First-principles data

* m-ZrO2 (-101) slab in vacuum (P21/c, 8 cation layers), 3 NH3 adsorbed on each surface per 35 Å² cell: r2SCAN+rVV10 (remark: not checked against measurements) cation layer 1 effective coordination number (layers numbered from the surface, mean of top and bottom) 6.4, cation layer 2 effective coordination number (layers numbered from the surface, mean of top and bottom) 6.8, cation layer 3 effective coordination number (layers numbered from the surface, mean of top and bottom) 6.7, cation layer 4 effective coordination number (layers numbered from the surface, mean of top and bottom) 6.7